First-principles data

## rhombohedral zinc gallium chromium telluride Zn$_2$GaCr$_3$Te$_8$(10$\bar{1}$1) surface (R$\bar{3}$m), terminated by half a plane of Cr over Zn
r2SCAN+rVV10 results
scalar surface stress ½ Tr f (positive if tensile): -0.1 N/m

## monoclinic KDy(CO$_3$)$_2$(001) surface (C2/c), terminated by O over O and O, from the bulk band edges
r²SCAN results
remark: 4f levels left out
CBM depth below vacuum: 2.0 eV

## triclinic Ca$_5$Ge$_3$O$_{11}$ (P$\bar{1}$), Li substituting for Ca ($\mathrm{Li_{Ca}}$), Wyckoff position 2i (0.07, 0.45, 0.75), at the chemical potential limit that most favours the defect
r2SCAN with HSE06 band edges results
formation energy with the Fermi level at midgap: 0.54 eV

## 4H-SiC (P63mc), interstitial N
r2SCAN with HSE06 band edges results
(1+/2+) thermodynamic transition level above the valence band edge: 0.30 eV
(1+/2+) thermodynamic transition level below the conduction band edge: 2.85 eV
(0/1+) thermodynamic transition level above the valence band edge: 1.01 eV
(0/1+) thermodynamic transition level below the conduction band edge: 2.13 eV
(1−/0) thermodynamic transition level above the valence band edge: 2.24 eV
(1−/0) thermodynamic transition level below the conduction band edge: 0.90 eV

## monoclinic Cu$_2$HgSiSeS$_3$(110) surface (Cm), terminated by half a plane of Hg over S, from the bulk band edges
r²SCAN results
IP: 5.0 eV

## tetragonal cesium calcium fluoride Cs$_2$CaF$_4$ (I4/mmm), neutral F vacancy ($\mathrm{V_{F}}$), Wyckoff position 4e at (0, 0, 0.15), F-rich limit
r²SCAN results
E$_{form}$: 6.5 eV

## cubic Co-Hf-Ga compound Co$_2$HfGa(100) surface (Fm$\bar{3}$m), terminated by half a plane of Co over HfGa
r²SCAN results
scalar surface stress ½ Tr f (positive if tensile): 3.4 N/m

## monoclinic barium trimolybdate (BaMo$_3$O$_{10}$) (P2$_1$/c), Ta substituting for Mo ($\mathrm{Ta_{Mo}}$), Wyckoff 4e, x = 0.33, y = 0.65, z = 0.63
HSE06 results
(1+/2+) thermodynamic transition level above the valence band edge: 1.14 eV
(1+/2+) thermodynamic transition level below the conduction band edge: 2.62 eV
(1−/1+) thermodynamic transition level above the valence band edge: 1.53 eV
(1−/1+) thermodynamic transition level below the conduction band edge: 2.23 eV

## Ni2WC8N8 (I4/mcm, #140), neutral N-site vacancy (V_{N}), N-rich
r²SCAN results
formation energy of the unrelaxed defect: 5.44 eV
net magnetic moment change Δμ: 1 μ_B

## rhombohedral thulium uranium oxide Tm$_6$UO$_{12}$ (R$\bar{3}$), H in an interstitial position ($\mathrm{H_{i}}$), at the chemical potential limit most favorable to the defect
r2SCAN with HSE06 band edges results
remark: further charges may be stable
formation energy with the Fermi level at midgap: 0.08 eV

## rock-salt magnesium oxide, B–Ti complex ($\mathrm{B_{Mg}}$–$\mathrm{Ti_{Mg}}$)
HSE06 results
remark: B_Mg–Ti_Mg(-2) has rearranged away from the named sites; the host may rearrange around B_Mg–Ti_Mg(-2); some electrons of B_Mg–Ti_Mg(-2) may be the host's own; B_Mg–Ti_Mg can rearrange into a lower defect; some electrons of B_Mg(-2) may be the host's own
binding energy E$_b$ (> 0 is attractive) for ($\mathrm{B_{Mg}}$–$\mathrm{Ti_{Mg}}$)′′ from $\mathrm{B_{Mg}}$′′ + $\mathrm{Ti_{Mg}}^{×}$: 1.28 eV

## Li4La3Ge4 (Immm), neutral La vacancy, site 4j at 0.5 0 0.37, La-rich
r²SCAN results
E$_{form}$: 3.9 eV

## monoclinic hafnium molybdenum oxide HfMoO$_4$(110) surface (C2/m), terminated by O over Hf, from the bulk band edges
HSE06 results
CBM depth below vacuum: 4.9 eV

## cubic bismuth silicon oxide (Bi$_{12}$SiO$_{20}$) (I23), Pb substituting for Bi ($\mathrm{Pb_{Bi}}$)
DD-RSH-CAM results
(1−/1+) thermodynamic transition level above the valence band edge: 1.35 eV
(1−/1+) thermodynamic transition level below the conduction band edge: 2.92 eV

## triclinic hafnium zirconium oxide Hf$_7$ZrO$_{16}$ (P1), Al substituting for Hf ($\mathrm{Al_{Hf}}$), site at 0.53 0.03 0.56, multiplicity 1, Wyckoff letter a
r2SCAN with HSE06 band edges results
remark: further charges may be stable
full width at half maximum of the emission band at 300 K for electron capture at charge 0: 0.69 eV

## orthorhombic boron thiophosphate (BPS$_4$) (I222), F substituting for S ($\mathrm{F_{S}}$)
HSE06 results
(0/1+) thermodynamic transition level above the valence band edge: 1.07 eV
(0/1+) thermodynamic transition level below the conduction band edge: 2.02 eV
(1−/0) thermodynamic transition level above the valence band edge: 1.62 eV
(1−/0) thermodynamic transition level below the conduction band edge: 1.47 eV